Simulation summary

r2SCAN+D3(BJ) run on Mo2RuSe4 (space group P-1), S substituting for Se (site 4 of 4), 1 in 16 finished: substitution energy = -0.43 eV